Calculated properties

compound, space group, case, method, remark, ¹⁴N Fermi contact hyperfine constant [MHz], axial part b of the ¹⁴N hyperfine interaction (A∥ = a_iso + 2b) [MHz]
wurtzite AlN, P63mc, "Cr on Al's site, charge -2, spin 5/2, about C3v symmetry, nucleus: N with 4 Al at 1.88 to 1.90 Å, 3.22 Å from the atom with the most spin", r2SCAN on HSE06 geometries, in a test radical the isotropic part was over 25% off the all-electron value, 2.00, 0.27